Calculated properties

When a N interstitial defect in diamond cubic silicon is calculated with DD-RSH-CAM, the shortest N–Si separation, defect charge +1 is 1.70 Å, the shortest N–Si separation, defect charge 0 is 1.72 Å and the shortest N–Si separation, defect charge -1 is 1.64 Å.